Calculated properties

CaB2S4 [Cccm]
functional: r2SCAN + spin-orbit coupling
SOC-induced valence-band spin splitting: 0.00 meV
k-linear spin-splitting coefficient of the valence band: 0.00 eV Å
spin-splitting energy ΔE (CB): 0.00 meV
spin-splitting coefficient α for conduction electrons: 0.00 eV Å

Ca5Ag2Au2 [Cmce]
functional: DFT-r2SCAN
Bader partial charge averaged over Ca sites: 1.35 e
Bader partial charge averaged over Ag sites: -1.62 e
Bader partial charge averaged over Au sites: -1.75 e

Y2RuSi [P21/m]
functional: DFT-r2SCAN
N(E_F): 0.58 per eV per atom

Cs2ZnSiSe4 [Fddd]
functional: r2SCAN+rVV10
formation energy per atom: -1.10 eV per atom